Simulation summary

We ran revPBE+D3(BJ) on InGaAl2O6 [No. 146] and found that its calculated Eg is 3.0 eV.

We ran PBE0 on HfTi3O8 [No. 111] and found that its calculated Eg is 4.9 eV.

We ran WC on PbTi2SnO6 [P4/mmm] and found that its calculated Eg is 1.3 eV.

We ran PW91 on Sn2Si7C [No. 1] (+2.4% biaxial strain in the (001) plane, other dimensions held) and found that its calculated Eg is 0.0 eV.

When TiSi2O6 [No. 21] is calculated with HSE06 hybrid DFT, the calculated Eg is 6.0 eV.

When Mo2RuCuAl8 [No. 25] (-2% biaxial strain in the (001) plane) is calculated with r2SCAN meta-GGA, the calculated Eg is 0.0 eV.

We ran HSE06 hybrid DFT on Be2PI [P3m1] (on the lattice of Be2AsI) and found that its calculated Eg is 2.5 eV.

We ran HSE06@PBE on GeSiO4 [P21] and found that its calculated Eg is 6.3 eV.

We ran vdW-DF on GaBN2 [No. 189] (at 0.5 GPa) and found that its calculated Eg is 2.3 eV.

We ran HSE06 hybrid DFT on CdMgSSe [No. 156] (+1.5% uniaxial strain along [1-100]) and found that its calculated Eg is 2.1 eV.

When ScGaAl2O6 [No. 8] is calculated with DFT (PBEsol), the calculated Eg is 3.6 eV.

We ran MS2 on In7AlAs8 [Pmm2] (+4.5% biaxial strain in the (001) plane, other dimensions held) and found that its calculated Eg is 0.0 eV.